{"formula": "SrNi12B6", "sg": "R-3m", "case": "r2SCAN structure", "xc": "PBEsol + Boltzmann transport with a constant mean free path", "remark": "the same calculation in r2SCAN missed its lab check", "ordinary weak-field Hall coefficient at 295 K (negative if electron-like) (field along a) [×10⁻¹⁰ m³/C]": -1.29, "ordinary weak-field Hall coefficient at 295 K (negative if electron-like) (field along c) [×10⁻¹⁰ m³/C]": -0.356, "ordinary weak-field Hall coefficient at 295 K (negative if electron-like) (averaged over directions) [×10⁻¹⁰ m³/C]": -0.982}
{"formula": "Pt₂MgCa₂", "sg": "Immm, #71", "case": "r2SCAN structure, axes a < b < c", "xc": "r2SCAN + SOC + Boltzmann transport with a constant mean free path", "remark": "the same calculation in r2SCAN missed its lab check; a component's sign depends on the scattering that is assumed", "ordinary weak-field Hall coefficient at 295 K (negative if electron-like) (field along a) [×10⁻¹⁰ m³/C]": -0.240, "ordinary weak-field Hall coefficient at 295 K (negative if electron-like) (field along b) [×10⁻¹⁰ m³/C]": -2.32, "ordinary weak-field Hall coefficient at 295 K (negative if electron-like) (field along c) [×10⁻¹⁰ m³/C]": -1.06, "ordinary weak-field Hall coefficient at 295 K (negative if electron-like) (averaged over directions) [×10⁻¹⁰ m³/C]": -1.21}
{"formula": "V₃CP", "sg": "Cmcm, #63", "case": "r2SCAN structure, axes a < c < b", "xc": "HSE06 + Boltzmann transport with a constant mean free path", "remark": "the same calculation in r2SCAN missed its lab check; so anisotropic that a polycrystal's value can lie far from the mean", "ordinary weak-field Hall coefficient at 295 K (negative if electron-like) (field along a) [×10⁻¹⁰ m³/C]": -3.56, "ordinary weak-field Hall coefficient at 295 K (negative if electron-like) (field along b) [×10⁻¹⁰ m³/C]": -0.188, "ordinary weak-field Hall coefficient at 295 K (negative if electron-like) (field along c) [×10⁻¹⁰ m³/C]": -0.835, "ordinary weak-field Hall coefficient at 295 K (negative if electron-like) (averaged over directions) [×10⁻¹⁰ m³/C]": -1.53}
{"formula": "LuIrGe", "sg": "Pnma", "case": "r2SCAN structure, axes b < a < c", "xc": "HSE06 + Boltzmann transport with a constant relaxation time", "remark": "the same calculation in r2SCAN missed its lab check on Hall coefficients for a constant mean free path; the mean Hall coefficient's sign depends on the scattering that is assumed", "ordinary weak-field Hall coefficient at 295 K (negative if electron-like) (field along a) [×10⁻¹⁰ m³/C]": 20.6, "ordinary weak-field Hall coefficient at 295 K (negative if electron-like) (field along b) [×10⁻¹⁰ m³/C]": 12.1, "ordinary weak-field Hall coefficient at 295 K (negative if electron-like) (field along c) [×10⁻¹⁰ m³/C]": 0.339, "ordinary weak-field Hall coefficient at 295 K (negative if electron-like) (averaged over directions) [×10⁻¹⁰ m³/C]": 11.0}